DFT results

At the ωB97X-D3(BJ) level, gaseous WCl5(NHtBu)⁺ (doublet, cation of: (tert-butylamido)pentachlorotungsten) (remark: the ion is at best metastable) shows a shortest W-Cl distance (center to ligand) of 2.198 Å, a longest W-Cl distance (center to ligand) of 2.262 Å, a W-N distance of 2.203 Å, a smallest Cl-W-Cl angle of 89 degrees, a largest Cl-W-Cl angle of 167 degrees and a smallest Cl-W-N angle of 80 degrees.